First-principles data

formula  space group  theory  bulk modulus [GPa]
tetragonal YNiZnSi₂  No. 119  MACE-MPA-0 (machine-learned potential)  116